α-cristobalite SiO$_{2}$(101) surface with 4.9 single silanol groups per nm², band of the antisymmetric Ru-C stretch of C bonded to O and Ru (one mode per cell) at the reacting site after the step O-H* + RuCpEt(CO)2 → O-Ru(C5H5)(CO)2* + C2H6, 1.6 nm² surface cell / PBEsol (remark: the product may have lower forms) / average length of the stretching bonds: 1.855 Å